Simulation summary

Within r2SCAN, tetragonal Cd<sub>4</sub>ZnSeTe<sub>4</sub> (I-4m2, No. 119) is found to have a hole effective mass m<sub>h</sub>* harmonically averaged over directions of 0.221 m_e.
Within PBEsol, monoclinic MgBe<sub>2</sub>Te<sub>3</sub> (Cc, No. 9) is found to have a hole effective mass m<sub>h</sub>* harmonically averaged over directions of 0.359 m_e, a Voigt–Reuss–Hill shear modulus of 25.22 GPa, a Young's modulus (Voigt–Reuss–Hill average) of 64.84 GPa, a ν<sub>H</sub> of 0.285 and a longitudinal wave speed c<sub>L</sub> in a polycrystal of 4.255 km s⁻¹.
monoclinic YMoN<sub>3</sub> (P2<sub>1</sub>/m, No. 11) was studied in r2SCAN, where its hole effective mass m<sub>h</sub>* harmonically averaged over directions equals 0.748 m_e.
monoclinic Sr<sub>3</sub>In<sub>2</sub>As<sub>4</sub> (C2/m, No. 12) was studied in r2SCAN, where its hole effective mass m<sub>h</sub>* harmonically averaged over directions equals 0.400 m_e.